DFT results

formula & space group & system & method & remark & result \\
\hline
In2PAs & R3m & (11-20) surface, 10.7 Å film & PBE & - & calculated lowest direct bandgap 0.796 eV \\
Zr2TaNb5N5 & Pmm2 & Sb substituting for Nb (site 4 of 5), 1 in 10 & r2SCAN+SOC & doubtful: it includes the strain energy of another functional's geometry & substitution energy 4.33 eV \\
strontium cerate(11-20) slab & P3m1, #156 & 3.8 Å thick & HSE06 & - & calculated lowest direct bandgap 3.886 eV \\
Co3Al & Pm-3m & (111) surface, 8.1 Å film & PBEsol & - & density of states within about 0.2 eV of the Fermi energy 1.343 states/eV per atom; electron spin polarization in an energy window around E$_{F}$ -75.45 %; max. atomic spin moment m$_{s}$ 1.598 Bohr magnetons \\
B3 zinc oxide & - & Au$_\text{Zn}$, 1 in every 16 substituted & PET-OMat-S+D3(BJ) (machine-learned potential) & - & substitution energy 4.48 eV \\
Zr2TaC2N & I4/mmm & - & PET-MAD-S 1.6 (machine-learned potential) & - & average volume per atom 12.2 Å³/atom \\
MgCd$_{2}$ZnS$_{4}$ & Pm, #6 & S$_\text{i}^{×}$, (001) biaxial strain ε = -1.2% ({10-10} in hexagonal indices), 32-atom cell, elemental reference states & r2SCAN & doubtful: it includes the strain energy of another functional's geometry & defect formation energy 1.13 eV \\
Sc$_{3}$In$_{2}$N$_{5}$ & C2/m, #12 & - & PBE & doubtful & harmonic average of the effective mass of holes over crystal directions 0.780 m₀ \\
LiTi$_{3}$Se$_{6}$ & P-3m1, #164 & N$_\text{i}^{×}$, 30-atom supercell & r2SCAN+rVV10 & doubtful & density of states within about 0.4 eV of the Fermi energy 0.290 states/eV per atom \\
Zn$_{6}$S$_{4}$SeTe & P3m1, #156 & Vac$_\text{Zn}^{×}$ (site 3 of 6), vs. pure elements, 36 atoms/cell & PBEsol & - & defect formation energy 2.86 eV \\
Li$_{2}$Fe$_{2}$PAs & P4mm, #99 & O$_\text{P}$, 1 in every 4 substituted & PBE & - & cell length a 3.691 Å; c 6.021 Å; average bond length at the dopant site (4 nearest neighbors) 1.953 Å; relative change in mean atomic volume -2.044 % \\
Ni$_{2}$GeSi(001) slab & P2$_{1}$, #4 & 13.7 Å thick & PBE & - & vacuum work function 4.60 eV \\
1T-HfS2 & P-3m1 & sheet, 2 layers & HSE06@PBE & - & calculated lowest direct bandgap 3.058 eV \\
Li2Sn5 & P4/mbm & (100) surface, 10.2 Å film & RPBE+D3 & - & vacuum work function 3.72 eV \\
Pd$_{5}$GaAs & P4/mmm, #123 & Zn$_\text{Ga}$, 1 in every 4 substituted & PBEsol & - & substitution energy 0.55 eV \\
TaW(100) slab & Cmmm, #65 & 9.7 Å thick & PBEsol & doubtful: it includes the strain energy of another functional's geometry & specific surface energy 3.75 J/m² \\
Mg$_{2}$SnSiN$_{4}$ & I-4, #82 & - & PBE+D3 & - & m$_{e}$* 0.26 m₀ \\
Mn2Sb & P4/nmm & (100) surface, 9.7 Å film & PBEsol & not the ground state; doubtful: the cells may differ in a second way, such as a distortion that only some of them made, so their differences needn't come from the stated change & mean nearest-neighbour distance 2.506 Å; separation of the film's two opposite outermost atomic planes 7.870 Å; minimum nearest-neighbour distance 2.350 Å \\
Ge$_{7}$Si & Amm2, #38 & Sb$_\text{Si}$, 1 in every 4 substituted & PBE & - & calculated energy separation between the highest filled and lowest empty states 0.000 eV \\
WMoSi$_{4}$ & C2/m, #12 & - & PBE & - & density of states within about 0.2 eV of the Fermi energy 0.090 states/eV per atom \\
Sc$_{2}$AlN$_{3}$ & P2/m, #10 & C$_\text{N}$ (site 2 of 4), 16.7% C-doped & LDA & - & calculated energy separation between the highest filled and lowest empty states 0.000 eV \\
Ga2Al3P2As3 & Cm & - & PBEsol & - & average volume per atom 21.8 Å³/atom \\
MgYAg & P-62m & (10-10) surface, 6.5 Å film & r2SCAN & doubtful & density of states within about 0.2 eV of the Fermi energy 1.011 states/eV per atom \\
LiMg & Amm2, #38 & Vac$_\text{Mg}^{×}$, 32-atom simulation cell, -1.5% equibiaxial strain parallel to (10-10) & PBE & - & average outward movement of the atoms coordinating the defect site -0.027 Å; maximum displacement of a host atom from its unrelaxed position 0.064 Å \\